{"formula": "reaction MoCp2Cl2(g) + CH3OH(g) → Mo(s) + 2 CpH(g) + CO(g) + 2 HCl(g)", "xc": "ωB97M-V with measured sublimation enthalpies", "remark": "this method missed its lab check", "Δ_rH(298 K) [eV]": 1.48}